r2SCAN+rVV10 run on (101) surface of α-cristobalite SiO2 with a single-silanol density of 4.9 nm⁻², N atom (in C2H8NSi; bonded to 2 C and Si; accepting an H bond from O) of the adsorbed product of the step O-SiH(NMe2)2* → O-SiH2(NMe2)* + MeN=CH2 (earlier: SiH(NMe2)3 binds at O-H and loses NMe2 as HNMe2), coverage 0.61 per nm² (remark: the product may have lower forms) finished: bonded N–C distance = 1.47 Å, bonded N–Si distance = 1.74 Å, acceptor···H separation in the H bond accepted from O–H = 1.64 Å, z − z(top heavy atom of the adsorbate-free surface) = 1.7 Å